DFT results

ReZrS2Te2 [P3m1] by rVV10 -> formation enthalpy -0.5 eV/atom
intermetallic Ag3Zn [I4/mmm] by RPA@r²SCAN -> formation enthalpy 0.0 eV/atom
ordered InP0.75Sb0.25 [R3m] by SCAN (remark: doubtful: it includes the strain energy of another functional's geometry) -> formation enthalpy -0.2 eV/atom
As2GeO5 [Cmc21] by DFT (PBEsol) -> formation enthalpy -1.3 eV/atom
HfSrSi2O7 [Cmcm] by DFT-LDA (remark: doubtful: it includes the strain energy of another functional's geometry) -> formation enthalpy -3.3 eV/atom
Sn3Ge2Pb [I-4m2] by DFT (PBEsol) -> formation enthalpy 0.1 eV/atom
In3SiCN3 [Pm] by r2SCAN meta-GGA -> formation enthalpy -0.2 eV/atom
BeGeSb2 [I-42d] by PET-OMat-S (machine-learned potential) -> formation enthalpy 0.0 eV/atom
ordered Sc0.4Al0.6N [Imm2] by optB88-vdW (remark: doubtful: it includes the strain energy of another functional's geometry) -> formation enthalpy -1.7 eV/atom
Ba2HFI2 [P-4m2] by PET-MAD-S 1.6+D3(BJ) (machine-learned potential) -> formation enthalpy -2.5 eV/atom
InHBr2 [P63/mmc] by r²SCAN+rVV10 -> formation enthalpy -0.5 eV/atom
TiRuNiAl [P4mm] by r2SCAN meta-GGA -> formation enthalpy -0.7 eV/atom